First-principles data

HSE06-D3(BJ)//r2SCAN+rVV10 gives the etch step (*O)3Si(CH3) + HF(g) + HF(g) → (*O)2SiF(CH3) + *OH + HF(g) (HF breaking the Si-O back bond, with a second HF as the proton's relay) on amorphous SiO2 with a surface Si-CH3 density of 4.1 nm⁻² (at the Si that starts bonded to O at 1.61, O at 1.64, O at 1.66 and C at 1.84 Å, whose 1.66 Å bond breaks, 1.45 nm² cell) (remark: may include the release of crowding strain; one patch of a glass that a learned potential made; one site of one small amorphous model) a computed HOMO–LUMO gap of the thin slab after the step (including surface states, any gaseous product removed) of 6.75 eV, an E_HOMO of the reacted slab (E_vac = 0, any gas product removed) of -7.67 eV and a vacuum-aligned lowest unoccupied level of the product slab, free of gaseous products of -0.93 eV.

r2SCAN+rVV10 gives the etch step F2(g) → F (on a further Si) + F (on the site's neighbour Si and the site's own Sn), with the surface's Si-Sn (the named bond) parted (the first reaction of F2 near the Sn-Si back bond of (*Si)2SnF2; once the site has reacted with 1 F2; Sn in place of the reacting Si atom) on fluorine-passivated Si(100)-2×1 surface with one fluorine atom on each dimer atom (1.18 nm² cell) (remark: its k-points omit Γ, so the gap may be too wide; the saddle may be that of another motion) a computed thin-slab bandgap (transition state, surface states included) of 0.76 eV.